Relaxed structures from a DFT study of interstitial Na near the interface of SiO2 on Si3N4

They can include metastable forms and reference structures, such as a clean host or a free molecule. Learned potentials proposed many of the starting structures, and made any amorphous part.

A periodic cell (H11N81NaO75Si97, charge +1), relaxed in r2SCAN:
265
Lattice="11.3 0 0 0 11.3 0 0.0291 0.0511 25.4063" pbc="T T T"
O 6.323 10.137 0.142
Si 6.9 8.617 0.229
N 1.817 6.464 0.333
Si 3.23 9.725 0.297
O 10.538 10.586 0.308
O 9.005 5.901 0.371
N 10.742 7.862 0.417
Si 9.656 2.254 0.67
O 5.016 5.933 0.799
N 4.208 8.363 0.806
O 11.107 2.943 0.937
N 1.696 9.261 0.869
Si 1.177 2.01 1.049
Si 6.141 4.799 1.077
N 3.807 11.125 1.106
N 8.329 3.1 1.287
Si 3.497 3.823 1.319
Si 5.534 10.907 1.281
Si 10.032 6.616 1.393
N 6.292 1.027 1.634
O 2.582 2.527 1.674
N 5.108 3.509 1.727
N 9.281 0.859 1.814
N 6.656 7.97 1.831
Si 10.646 11.122 1.867
N 11.221 5.506 1.997
Si 1.546 6.125 1.951
Si 7.803 1.602 2.061
N 0.699 0.877 2.213
N 2.735 4.957 2.331
N 7.122 5.278 2.438
Si 5.042 8.385 2.35
Si 1.323 9.182 2.563
Si 5.54 2.159 2.728
Si 8.061 3.892 2.8
N 10.999 9.765 2.847
N 5.245 10.037 2.828
Si 7.422 6.914 2.939
N 9.171 7.117 2.893
H 10.297 9.033 2.896
Si 3.772 11.013 2.889
N 1.499 7.535 3.069
N 7.102 2.541 3.412
Si 10.999 4.615 3.45
H 3.629 6.879 3.464
N 2.405 10.169 3.509
N 4.345 1.246 3.651
N 0.895 3.424 3.742
N 9.508 3.851 3.743
N 4.434 7.45 3.673
Si 0.724 1.693 3.821
Si 2.402 4.24 3.845
H 9.746 1.891 4.106
N 10.476 1.28 4.442
Si 9.677 6.722 4.527
N 11.177 5.996 4.642
N 6.846 7.431 4.584
N 2.437 5.664 4.734
Si 1.362 6.916 4.72
Na 6.804 9.957 4.77
N 1.974 1.134 4.896
N 3.457 3.519 4.985
Si 3.536 1.858 5.11
N 8.441 5.563 5.102
Si 1.902 10.708 5.089
H 7.416 2.487 5.214
Si 5.25 7.171 5.158
Si 9.043 4.028 5.46
N 0.337 10.402 5.667
Si 10.301 0.31 5.776
N 9.278 7.79 5.839
Si 7.807 6.844 5.933
N 8.078 2.715 5.966
Si 3.321 4.975 5.965
N 4.89 5.652 6.027
N 1.87 7.699 6.208
N 3.088 10.14 6.229
N 8.904 10.679 6.244
H 10.861 5.01 6.383
H 5.537 10.712 6.443
N 5.093 8.29 6.524
N 4.181 1.54 6.694
N 10.174 4.319 6.665
Si 3.371 8.517 6.791
Si 9.324 9.078 6.908
Si 4.249 11.148 6.995
N 10.742 0.836 7.314
N 2.298 5.16 7.375
Si 5.813 5.26 7.448
N 7.021 6.551 7.404
Si 0.379 10.634 7.377
Si 7.488 2.486 7.561
N 6.08 3.536 7.656
Si 1.845 6.787 7.742
N 7.7 9.166 7.721
Si 8.006 10.902 7.78
N 6.815 0.863 7.916
Si 6.342 8.126 7.873
N 10.771 9.285 7.951
N 1.649 0.204 8.148
Si 4.687 2.553 8.107
N 0.597 3.151 8.262
Si 10.264 3.796 8.254
N 3.195 7.679 8.313
Si 0.539 1.489 8.416
N 8.946 2.705 8.513
Si 1.967 4.057 8.64
N 4.228 10.837 8.705
N 3.276 3.082 8.895
N 4.922 5.537 8.86
N 0.598 6.946 8.939
Si 5.679 0.367 9.248
N 8.904 11.161 9.205
Si 0.251 8.599 9.31
Si 4.31 7.008 9.455
N 5.631 8.143 9.471
Si 2.601 10.962 9.454
Si 9.419 1.468 9.616
N 10.229 4.859 9.596
H 5.285 4.975 9.623
N 5.114 1.856 9.717
N 1.704 9.539 9.871
N 11.104 1.269 9.979
N 1.717 4.825 10.17
H 9.394 4.805 10.162
Si 0.256 5.737 10.216
N 6.489 10.638 10.293
Si 3.581 2.293 10.437
N 2.427 0.987 10.678
Si 8.069 11.173 10.699
N 10.907 8.683 10.893
Si 5.877 9.138 10.86
N 8.446 1.576 11
N 3.868 6.494 11.04
H 8.8 7.047 11.048
Si 0.657 0.861 11.394
Si 2.934 5.016 11.364
Si 1.18 9.208 11.477
N 3.685 3.475 11.721
N 11.173 6.25 11.845
Si 9.976 7.539 11.779
O 7.056 8.742 11.936
N 4.472 9.182 11.913
N 8.72 10.751 12.248
Si 3.772 7.641 12.328
N 0.957 10.674 12.285
N 2.041 8.007 12.404
Si 9.094 1.168 12.517
N 10.795 1.6 12.608
O 2.236 5.409 12.789
O 5.625 4.746 12.929
Si 1.156 6.608 12.948
Si 7.448 9.936 13.021
N 6.101 11.067 13.037
Si 4.551 3.543 13.268
N 9.628 8.166 13.331
Si 4.619 10.254 13.327
H 10.208 8.975 13.538
O 3.27 11.138 13.528
O 5.43 2.246 13.599
O 8.059 1.631 13.701
N 4.669 7.057 13.755
Si 1.71 10.747 13.816
Si 6.027 5.967 13.918
O 7.475 6.757 13.896
Si 6.521 1.144 13.976
Si 0.135 1.897 14.147
O 1.236 3.069 14.175
O 0.84 6.875 14.525
Si 8.43 7.943 14.537
O 0.913 0.559 14.637
O 3.627 3.754 14.627
O 1.536 9.417 14.683
N 7.58 9.441 14.665
N 4.855 9.55 14.905
O 10.288 2.221 15.215
O 6.21 5.162 15.325
Si 4.528 7.919 15.252
Si 2.272 3.287 15.422
O 6.396 0.527 15.487
Si 1.541 8.012 15.47
Si 6.294 10.186 15.651
O 3.061 7.616 15.839
O 9.142 7.767 15.973
O 2.451 1.864 16.237
O 5.653 7.405 16.329
O 1.538 4.351 16.456
Si 6.348 5.972 16.717
Si 10.262 1.999 16.813
O 10.517 5.779 16.826
O 0.825 8.231 16.891
O 8.768 1.546 17.152
Si 9.323 6.783 17.241
O 0.104 0.959 17.261
O 7.842 6.1 17.336
O 6.17 9.948 17.258
Si 1.711 0.892 17.368
Si 0.229 4.661 17.412
O 1.99 10.569 17.474
O 10.603 3.358 17.586
O 5.483 5.138 17.755
Si 1.233 9.254 18.099
O 4.7 2.789 18.358
Si 7.99 1.786 18.539
O 7.295 3.251 18.579
Si 5.849 10.766 18.629
O 6.853 0.697 18.711
O 2.278 1.573 18.729
Si 5.817 3.906 18.73
O 9.694 7.501 18.662
O 11.109 9.712 18.731
O 4.392 0.156 18.761
O 0.623 5.121 18.899
Si 3.846 1.642 19.123
O 2.108 8.401 19.196
Si 10.001 8.844 19.538
O 9.072 1.497 19.699
O 8.581 9.573 19.772
O 6.049 9.836 19.948
O 5.75 4.602 20.183
O 3.856 6.558 20.203
Si 0.76 4.977 20.5
Si 2.527 7.468 20.474
O 3.951 2.114 20.665
O 1.854 3.805 20.725
O 1.341 6.441 20.947
Si 7.394 9.841 20.857
O 10.636 8.743 21.045
Si 4.853 5.603 21.078
Si 8.988 0.991 21.232
O 10.674 4.549 21.293
Si 3.154 3.239 21.503
O 7.69 11.323 21.498
O 10.265 0.069 21.6
O 2.915 8.458 21.715
O 8.973 2.408 22.028
O 4.001 4.544 21.975
O 5.81 6.525 21.979
O 7.3 8.707 22.017
Si 10.863 9.962 22.119
O 1.14 10.269 22.366
Si 10.059 3.545 22.45
O 2.683 2.445 22.808
Si 6.835 7.394 22.862
Si 2.212 9.209 22.948
O 11.295 2.662 22.991
O 8.114 6.477 23.277
O 10.147 9.458 23.481
Si 1.42 2.915 23.663
O 9.356 4.314 23.705
O 1.463 4.598 23.749
O 1.301 8.144 23.779
O 3.696 6.539 23.996
O 3.243 9.829 24.059
Si 8.349 5.353 24.43
N 6.137 7.777 24.39
Si 2.558 5.49 24.562
H 9.556 1.814 24.71
O 1.521 1.861 24.9
O 6.934 4.758 25.02
Si 4.724 7.159 25.118
Si 9.988 9.268 25.067
O 3.385 4.234 25.179
Si 1.097 7.982 25.365
O 8.471 8.893 25.365

A periodic cell (H11N81NaO75Si97, net moment 1 μB), relaxed in r2SCAN:
265
Lattice="11.3 0 0 0 11.3 0 0.0291 0.0511 25.4063" pbc="T T T"
O 6.328 10.102 0.133
Si 6.909 8.585 0.227
N 1.816 6.437 0.336
Si 3.24 9.687 0.306
O 10.556 10.556 0.306
O 9.012 5.888 0.369
N 10.746 7.836 0.415
Si 9.67 2.225 0.673
O 5.032 5.896 0.788
N 4.22 8.324 0.797
O 11.123 2.916 0.92
N 1.708 9.222 0.884
Si 1.193 1.985 1.045
Si 6.157 4.766 1.083
N 3.819 11.085 1.105
N 8.347 3.074 1.292
Si 3.506 3.808 1.338
Si 5.548 10.872 1.281
Si 10.039 6.592 1.404
N 6.308 0.995 1.62
O 2.594 2.506 1.669
N 5.121 3.476 1.72
N 9.295 0.827 1.804
N 6.67 7.927 1.816
Si 10.666 11.093 1.87
N 11.224 5.48 2.001
Si 1.55 6.1 1.962
Si 7.817 1.572 2.061
N 0.714 0.851 2.202
N 2.746 4.95 2.341
Si 5.056 8.339 2.344
N 7.138 5.251 2.439
Si 1.34 9.132 2.586
Si 5.549 2.121 2.724
Si 8.073 3.863 2.809
N 11.017 9.732 2.846
N 5.261 9.988 2.817
N 9.185 7.105 2.894
H 10.304 9.012 2.919
Si 3.787 10.96 2.89
Si 7.436 6.891 2.951
N 1.527 7.485 3.092
N 7.112 2.506 3.407
H 3.672 6.793 3.444
Si 11.013 4.598 3.469
N 2.417 10.13 3.518
N 4.373 1.173 3.628
N 0.914 3.41 3.739
N 4.443 7.408 3.657
Si 0.738 1.682 3.812
N 9.515 3.839 3.755
Si 2.437 4.23 3.863
H 9.775 1.927 4.123
N 10.483 1.271 4.42
Si 9.699 6.719 4.536
N 11.193 5.976 4.646
N 6.852 7.439 4.576
N 3.563 3.464 4.849
N 2.476 5.583 4.837
Si 1.416 6.845 4.758
Na 6.76 9.947 4.814
N 1.986 1.113 4.867
Si 3.558 1.823 5.06
N 8.445 5.572 5.09
Si 1.904 10.695 5.092
H 7.442 2.459 5.224
Si 5.251 7.146 5.154
Si 9.037 4.037 5.473
N 0.333 10.415 5.669
Si 10.297 0.324 5.772
N 9.29 7.797 5.836
Si 7.812 6.855 5.929
N 8.102 2.703 5.97
N 4.931 5.644 6
Si 3.416 4.792 6.077
N 1.864 7.708 6.207
N 3.081 10.143 6.243
N 8.904 10.691 6.242
H 10.84 5.04 6.417
N 5.088 8.287 6.511
H 5.521 10.703 6.467
N 4.168 1.541 6.654
N 10.142 4.359 6.692
Si 3.367 8.514 6.788
Si 9.323 9.092 6.903
Si 4.236 11.168 7.004
N 10.736 0.856 7.308
N 2.237 5.184 7.413
Si 5.824 5.264 7.43
N 7.033 6.574 7.404
Si 0.377 10.658 7.376
Si 7.483 2.497 7.568
N 6.135 3.569 7.664
Si 1.828 6.798 7.747
N 7.697 9.182 7.715
Si 7.999 10.918 7.779
N 6.819 0.876 7.898
Si 6.339 8.138 7.86
Si 4.567 2.746 7.964
N 10.765 9.312 7.955
N 1.637 0.233 8.155
N 0.542 3.179 8.293
Si 10.229 3.827 8.278
N 3.184 7.696 8.318
Si 0.524 1.516 8.418
N 8.94 2.715 8.528
Si 1.908 4.092 8.668
N 4.215 10.881 8.713
N 3.176 3.077 8.922
N 4.94 5.558 8.856
N 0.584 6.984 8.959
Si 5.656 0.463 9.221
N 8.891 11.175 9.214
Si 0.242 8.631 9.316
Si 4.306 7.02 9.444
N 5.619 8.173 9.461
Si 2.599 10.994 9.457
Si 9.415 1.48 9.62
N 10.189 4.908 9.61
H 5.314 4.999 9.617
N 5.095 1.954 9.658
N 1.697 9.568 9.879
N 11.097 1.272 9.987
N 1.667 4.846 10.211
H 9.357 4.848 10.18
Si 0.226 5.776 10.226
N 6.446 10.708 10.291
Si 3.58 2.314 10.416
N 2.429 0.992 10.703
Si 8.036 11.207 10.693
Si 5.85 9.192 10.832
N 10.897 8.72 10.901
N 8.439 1.603 11.005
N 3.852 6.51 11.035
H 8.785 7.091 11.056
Si 0.666 0.875 11.39
Si 2.909 5.033 11.369
Si 1.174 9.234 11.48
N 3.665 3.494 11.727
Si 9.965 7.58 11.781
N 11.149 6.286 11.862
O 7.029 8.781 11.915
N 4.455 9.208 11.912
N 8.697 10.775 12.243
Si 3.761 7.661 12.315
N 0.944 10.691 12.301
N 2.032 8.032 12.415
Si 9.085 1.184 12.514
N 10.786 1.612 12.612
O 2.228 5.439 12.804
O 5.623 4.764 12.923
Si 1.142 6.634 12.95
Si 7.427 9.959 13.008
N 6.082 11.089 13.048
Si 4.54 3.564 13.254
N 9.618 8.208 13.335
Si 4.601 10.273 13.324
H 10.175 9.036 13.524
O 3.257 11.159 13.55
O 5.424 2.273 13.61
O 8.052 1.645 13.708
N 4.666 7.077 13.748
Si 1.697 10.764 13.824
Si 6.024 5.988 13.903
O 7.472 6.781 13.887
Si 6.51 1.166 13.979
Si 0.125 1.909 14.145
O 1.23 3.079 14.176
O 0.824 6.895 14.531
Si 8.421 7.971 14.53
O 3.623 3.775 14.628
O 0.9 0.574 14.653
O 1.525 9.44 14.704
N 7.565 9.463 14.658
N 4.842 9.566 14.908
O 10.285 2.241 15.222
Si 4.521 7.933 15.244
O 6.215 5.182 15.312
Si 2.27 3.299 15.415
O 6.384 0.548 15.494
Si 1.534 8.026 15.47
Si 6.282 10.205 15.641
O 3.055 7.625 15.835
O 9.127 7.783 15.971
O 2.454 1.877 16.236
O 5.639 7.414 16.332
O 1.527 4.354 16.457
Si 6.342 5.984 16.706
Si 10.261 2.008 16.814
O 10.507 5.787 16.822
O 0.826 8.235 16.899
O 8.772 1.537 17.158
Si 9.315 6.795 17.233
O 0.107 0.975 17.269
O 7.833 6.112 17.337
O 6.175 9.957 17.253
Si 1.714 0.902 17.361
Si 0.218 4.668 17.409
O 1.989 10.577 17.477
O 10.587 3.37 17.592
O 5.485 5.131 17.739
Si 1.236 9.26 18.101
O 4.711 2.781 18.346
Si 7.995 1.781 18.543
O 7.303 3.248 18.577
Si 5.854 10.763 18.627
O 6.854 0.698 18.722
O 2.286 1.575 18.725
Si 5.823 3.903 18.716
O 9.693 7.508 18.655
O 11.112 9.718 18.735
O 4.396 0.151 18.761
O 0.615 5.125 18.897
Si 3.854 1.64 19.115
O 2.11 8.406 19.201
Si 10.004 8.845 19.536
O 9.075 1.489 19.704
O 8.585 9.576 19.771
O 6.055 9.83 19.945
O 5.752 4.601 20.168
O 3.857 6.554 20.195
Si 0.763 4.971 20.497
Si 2.529 7.465 20.474
O 3.962 2.114 20.655
O 1.863 3.802 20.709
O 1.343 6.435 20.943
Si 7.398 9.832 20.859
O 10.637 8.732 21.041
Si 4.856 5.599 21.068
Si 8.995 0.979 21.237
O 10.682 4.535 21.291
Si 3.158 3.234 21.495
O 7.694 11.312 21.503
O 10.269 0.053 21.6
O 2.919 8.444 21.72
O 8.983 2.396 22.031
O 4.008 4.538 21.964
O 5.819 6.518 21.962
O 7.309 8.69 22.01
Si 10.867 9.945 22.123
O 1.146 10.249 22.366
Si 10.073 3.53 22.455
O 2.69 2.432 22.794
Si 6.845 7.374 22.859
O 11.311 2.643 22.981
Si 2.214 9.189 22.958
O 8.12 6.449 23.266
O 10.153 9.438 23.48
Si 1.434 2.897 23.665
O 9.374 4.302 23.705
O 1.475 4.578 23.741
O 1.302 8.125 23.784
O 3.7 6.508 23.994
O 3.246 9.806 24.064
Si 8.36 5.334 24.434
N 6.144 7.748 24.381
Si 2.561 5.466 24.574
H 9.561 1.795 24.708
O 1.539 1.836 24.891
O 6.949 4.729 25.018
Si 4.735 7.124 25.114
Si 9.997 9.242 25.07
O 3.381 4.21 25.192
O 8.476 8.869 25.344
Si 1.102 7.956 25.374

A periodic cell (H11N81NaO75Si97, charge +1), relaxed in HSE06:
265
Lattice="11.3 0 0 0 11.3 0 0.0291 0.0511 25.4063" pbc="T T T"
Si 6.898 8.617 0.238
O 6.327 10.136 0.152
Si 3.235 9.721 0.305
O 10.53 10.584 0.323
O 9.019 5.9 0.37
N 1.817 6.468 0.352
N 10.744 7.868 0.437
Si 9.661 2.256 0.69
O 5.025 5.927 0.807
N 4.217 8.364 0.813
N 1.702 9.261 0.882
O 11.106 2.949 0.961
Si 1.178 2.026 1.065
Si 6.149 4.793 1.084
N 3.812 11.12 1.115
N 8.328 3.099 1.301
Si 3.502 3.829 1.334
Si 5.537 10.901 1.292
Si 10.032 6.616 1.401
N 6.296 1.021 1.648
O 2.582 2.538 1.694
N 5.113 3.508 1.734
N 9.286 0.867 1.826
N 6.655 7.967 1.838
Si 10.649 11.127 1.875
N 11.221 5.512 2.013
Si 1.544 6.131 1.969
Si 7.806 1.604 2.071
N 0.702 0.881 2.219
N 2.734 4.962 2.342
N 7.127 5.276 2.442
Si 5.046 8.386 2.359
Si 1.325 9.188 2.572
Si 5.543 2.156 2.732
Si 8.059 3.892 2.811
N 5.246 10.037 2.837
Si 7.422 6.91 2.945
N 9.169 7.117 2.895
H 10.303 9.039 2.898
N 11.004 9.771 2.854
Si 3.774 11.015 2.896
N 1.498 7.541 3.082
N 7.103 2.539 3.419
Si 10.998 4.621 3.464
H 3.622 6.89 3.471
N 2.407 10.173 3.517
N 4.347 1.247 3.655
N 0.89 3.424 3.748
N 4.432 7.453 3.678
Si 0.724 1.694 3.824
N 9.507 3.855 3.754
Si 2.396 4.237 3.848
H 9.757 1.913 4.126
N 10.477 1.284 4.446
Si 9.671 6.722 4.527
N 6.84 7.432 4.582
N 2.43 5.662 4.735
N 11.173 6 4.651
Si 1.36 6.916 4.726
Na 6.798 9.953 4.769
N 1.976 1.136 4.896
N 3.449 3.52 4.989
Si 3.535 1.859 5.109
N 8.433 5.569 5.097
Si 1.901 10.713 5.094
H 7.421 2.492 5.21
Si 5.247 7.168 5.159
Si 9.038 4.038 5.467
N 0.334 10.411 5.671
Si 10.3 0.313 5.778
N 9.27 7.794 5.833
Si 7.801 6.854 5.928
N 8.073 2.726 5.967
Si 3.318 4.977 5.963
N 4.887 5.651 6.023
N 1.876 7.695 6.21
N 3.081 10.14 6.236
N 8.903 10.683 6.241
H 10.837 5.038 6.392
N 5.088 8.289 6.521
H 5.529 10.704 6.456
N 4.18 1.54 6.691
N 10.16 4.341 6.676
Si 3.369 8.518 6.792
Si 9.319 9.083 6.901
Si 4.24 11.15 7
N 10.731 0.834 7.321
N 2.302 5.162 7.373
Si 5.809 5.262 7.442
N 7.013 6.555 7.395
Si 0.369 10.636 7.38
Si 7.484 2.491 7.56
N 6.077 3.539 7.655
Si 1.852 6.786 7.743
N 7.691 9.169 7.7
Si 7.997 10.903 7.771
N 6.808 0.867 7.911
Si 6.335 8.127 7.86
N 10.764 9.282 7.946
N 1.643 0.209 8.137
Si 4.687 2.552 8.102
N 0.593 3.155 8.257
Si 10.262 3.8 8.257
N 3.198 7.682 8.313
Si 0.537 1.492 8.413
N 8.944 2.708 8.509
Si 1.966 4.059 8.634
N 4.218 10.843 8.707
N 3.274 3.083 8.886
N 4.925 5.539 8.854
N 0.602 6.947 8.932
Si 5.672 0.369 9.24
N 8.897 11.154 9.193
Si 0.25 8.597 9.301
Si 4.316 7.01 9.448
Si 2.591 10.97 9.444
N 5.634 8.145 9.46
Si 9.421 1.457 9.594
N 10.232 4.863 9.597
H 5.29 4.979 9.615
N 5.104 1.856 9.709
N 1.697 9.544 9.856
N 11.101 1.263 9.969
N 1.722 4.83 10.161
H 9.408 4.799 10.175
Si 0.262 5.742 10.208
N 6.485 10.64 10.281
Si 3.572 2.295 10.425
N 2.414 0.993 10.665
Si 8.064 11.174 10.687
Si 5.886 9.136 10.849
N 10.914 8.675 10.885
N 8.45 1.571 10.98
N 3.877 6.489 11.03
H 8.811 7.033 11.039
Si 0.656 0.855 11.38
Si 2.94 5.018 11.353
Si 1.184 9.205 11.463
N 3.68 3.473 11.711
N 11.184 6.253 11.838
Si 9.982 7.533 11.771
O 7.075 8.745 11.912
N 4.49 9.166 11.905
N 8.724 10.756 12.233
Si 3.781 7.633 12.318
N 0.963 10.67 12.267
N 2.053 8.01 12.388
Si 9.096 1.169 12.496
N 10.8 1.592 12.592
O 2.247 5.417 12.776
O 5.612 4.736 12.934
Si 1.169 6.616 12.936
Si 7.46 9.931 13.005
N 6.11 11.056 13.02
Si 4.54 3.531 13.261
N 9.62 8.163 13.318
Si 4.634 10.236 13.312
H 10.202 8.966 13.532
O 3.284 11.115 13.499
O 5.42 2.232 13.58
O 8.051 1.64 13.665
N 4.671 7.051 13.747
Si 1.726 10.742 13.791
Si 6.522 1.14 13.95
Si 6.024 5.958 13.914
O 7.468 6.751 13.884
Si 0.132 1.881 14.137
O 1.191 3.087 14.204
O 0.854 6.888 14.51
Si 8.425 7.934 14.522
O 0.952 0.568 14.608
O 3.607 3.728 14.612
N 7.585 9.436 14.649
O 1.538 9.422 14.667
N 4.869 9.543 14.891
O 10.261 2.136 15.195
Si 4.537 7.916 15.241
O 6.214 5.159 15.319
Si 2.254 3.289 15.426
O 6.408 0.525 15.459
Si 1.551 8.023 15.458
Si 6.302 10.188 15.631
O 3.069 7.627 15.824
O 9.131 7.754 15.957
O 2.434 1.875 16.248
O 5.654 7.396 16.32
O 1.548 4.368 16.459
Si 6.35 5.966 16.71
Si 10.257 1.979 16.797
O 10.524 5.797 16.837
O 0.843 8.245 16.88
O 8.771 1.537 17.171
Si 9.317 6.788 17.237
O 6.171 9.964 17.24
O 0.106 0.961 17.271
O 7.841 6.098 17.331
Si 1.711 0.896 17.379
Si 0.227 4.662 17.399
O 10.595 3.364 17.513
O 1.988 10.575 17.488
O 5.492 5.125 17.745
Si 1.239 9.254 18.101
O 4.706 2.791 18.385
Si 7.993 1.784 18.553
O 7.298 3.245 18.592
Si 5.856 10.767 18.62
O 6.861 0.692 18.715
O 2.288 1.57 18.736
Si 5.825 3.908 18.736
O 9.674 7.512 18.656
O 11.114 9.695 18.736
O 4.403 0.16 18.764
O 0.605 5.074 18.9
Si 3.852 1.639 19.136
O 2.115 8.399 19.193
Si 9.997 8.842 19.543
O 9.066 1.499 19.719
O 8.583 9.574 19.783
O 6.056 9.831 19.934
O 5.763 4.623 20.177
O 3.858 6.565 20.215
Si 0.757 4.963 20.499
Si 2.523 7.467 20.473
O 3.943 2.102 20.68
O 1.856 3.803 20.738
O 1.335 6.433 20.918
Si 7.389 9.839 20.857
Si 4.858 5.607 21.079
O 10.626 8.743 21.051
Si 8.984 0.985 21.247
O 10.675 4.54 21.297
Si 3.156 3.236 21.511
O 7.684 11.318 21.503
O 10.254 0.059 21.618
O 2.891 8.451 21.722
O 8.981 2.398 22.046
O 4.013 4.538 21.963
O 5.809 6.524 21.989
O 7.285 8.706 22.015
Si 10.854 9.953 22.131
O 1.13 10.26 22.379
Si 10.061 3.544 22.458
O 2.685 2.457 22.824
Si 6.831 7.395 22.867
O 11.3 2.678 23.01
Si 2.203 9.204 22.96
O 8.108 6.48 23.285
O 10.147 9.451 23.497
Si 1.426 2.933 23.678
O 9.348 4.32 23.699
O 1.472 4.61 23.765
O 1.299 8.143 23.798
O 3.697 6.539 24.018
O 3.235 9.824 24.068
Si 8.352 5.356 24.434
N 6.138 7.778 24.398
Si 2.561 5.496 24.585
H 9.567 1.824 24.727
O 1.524 1.887 24.918
O 6.944 4.757 25.03
Si 4.732 7.155 25.132
Si 9.985 9.266 25.082
O 3.383 4.237 25.196
Si 1.098 7.984 25.383
O 8.47 8.89 25.38
